Calculated properties

## Pt2LuSi (Pnma, no. 62), (301) surface
r2SCAN results
electron work function: 4.34 eV

## HgNi (R-3m, no. 166)
r2SCAN results
magnetic moment: 0.00 μ_B/atom

## Al3In (Pm-3m, no. 221)
PBEsol, quasi-harmonic to first order results
direction-averaged linear CTE at 300 K from PBEsol: 28.0 ppm/K
GGA-PBEsol mean Grüneisen coefficient at 300 K: 2.50

## AsTe (Fm-3m)
r2SCAN+rVV10 results
calculated band gap: 0.00 eV

## trirutile-type TiLi2F6
r2SCAN, of the electrons alone, at long wavelengths results
double refraction: 0.023
real part of the refractive index: 1.548

## Sc2KF7 (Cmmm, no. 65)
r2SCAN results
ΔHf: -4.06 eV per atom

## ZrCs2O3 (Cmcm, no. 63)
HSE06 results
high-frequency dielectric constant ε∞: 3.17
lowest zone-centre optical mode frequency: 37 cm⁻¹
highest phonon frequency at Γ with the non-analytical term correction: 736 cm⁻¹

## K2MgC2O6 (R-3m, no. 166), temperature: 300
Boltzmann equation in PBEsol results
PBEsol-BTE ⟨κ_lat⟩ at 300 K: 1.79 W/mK

## BeZn3Se4 (P-43m, no. 215)
r2SCAN+rVV10 results
density: 5.15 g cm⁻³
E_compound − E_competing phases: 16 meV per atom
cohesive energy (E_coh): 3.31 eV per atom

## ErPtSi (Pnma), (201) surface
r2SCAN results
surface energy per unit area: 1.57 J/m2

## antiperovskite InTi3N
r2SCAN results
magnetic moment: 0.00 μ_B/atom

## Pt2ThSi2 (P4/nmm, no. 129)
r2SCAN results
√⟨v_F²⟩: 6.19 10⁵ m/s